MnFeNiGa (F-43m), at 5 GPa by PBEsol → mean density of states in a window of roughly ±0.2 eV centred on EF 0.617 states/eV per atom, mean magnitude of the group velocity on the Fermi surface 1.606 10⁵ m/s, DOS spin polarization near EF 82.10 %, maximum local spin moment 2.679 μ_B
Ca1 N2 Nb2 O4 Sr1 (I4mm) by HSE06 → computed energy band gap 3.40 eV
Ta2PtPd (Cmmm), +1.5% biaxial strain in the (001) plane by r²SCAN → volume per atom 16.4 Å³ per atom
MgCdS2 (P-4m2), -3.6% biaxial strain in the (001) plane by BLYP → computed energy band gap 1.91 eV
β-MoB (Cmcm) by PBEsol (remark: without LO-TO splitting) → ω_max(Γ) 702 1/cm
Na1 O2 Sc1 (R-3m), at 12 GPa by HISS (remark: without LO-TO splitting) → ω_max(Γ) 833 1/cm
Bi1 P1 Zn1 (I212121) by MACE-MPA-0 (machine-learned potential) → K0 39 GPa
trigonal LiNbO3 by LC-ωPBE → computed energy band gap 10.50 eV [experimental value: optical gap = 3.8 eV (single crystal, onset of fundamental absorption, approximate)]
O2 Si1 V1 (R-3m) by RPA@r2SCAN → heat of formation -1.78 eV atom⁻¹
La2 N1 (P-3m1) by PBEsol → minimum optical phonon frequency ω_min at the Γ point (imaginary modes negative) 93.53 1/cm, ρph(300 K) in the ab plane 29.87 uOhm cm, ρc (phonon-limited, 300 K) 42.95 uOhm cm, electron-phonon coupling strength λ 0.368, 300 K electron mean free path 5.186 nm
Ti2MoC (C2/m) by MS-B86bl → computed energy band gap 0.00 eV
Al1 B2 Ga1 N4 (Pm), +3% biaxial strain in the (010) plane, other dimensions held by LDA → ΔE vs. the undeformed cell 31.80 meV/atom, mean in-plane stress (negative in compression) 20.13 GPa